DFT results

formula; space group; functional; formation energy [eV per atom]
rhombohedral Re₃W₆Ti; R3̄m, rhombohedral; r2SCAN; -0.1
Sr8Ni7H24; P-3m1; r2SCAN; -0.5